Computed values

Within DD-r2SCAN, Auᵢ in baddeleyite-type HfO₂ (net spin 1 μB at charge 0 and 0 μB at charge -1) (remark: one charge is never the lowest (negative U); one vibration describes it poorly; such values missed their lab check) is found to have a HR factor, q = 0, starting at the q = -1 geometry of 68, an effective vibrational energy ħΩ of the charge 0 state along the 0/-1 configuration coordinate of 21 meV, a HR factor, q = -1, starting at the q = 0 geometry of 52, an effective vibrational energy ħΩ of the charge -1 state along the 0/-1 configuration coordinate of 20 meV and a spectral width of the emission at T = 0 K (e⁻ capture, initial q = 0) of 0.39 eV.